First-principles data

We ran r2SCAN on r2SCAN+rVV10 geometries on an F atom (in F2S; bonded to S; one of 2 alike) of reacted SF4 (split into F2OS (with O from the slab, on Ir) and 2 × F (on Ir)) on Ir(111), with a quarter layer of O in fcc hollows (2×2) (coverage 0.98 per nm²) (remark: other products may be lower) and found that its Bader atomic charge q(F) in the electronic ground state is -0.68 e, its net Bader charge of the core-ionized fluorine atom, core-hole charge included is 0.00 e, its gain in QTAIM electron population of the adsorbate due to the core hole (exaggerates the charge transfer) is 0.64 and its initial-state F 1s CLS range over like atoms (max − min) is 0.05 eV.
We ran r2SCAN on F at a vacancy trap site in titanium [P6$_{3}$/mmc] (F at a site neighboring 5 Ti) and found that its Bader charge on F is -0.89 e and its volume of the F atom's Bader basin is 10.0 Å3.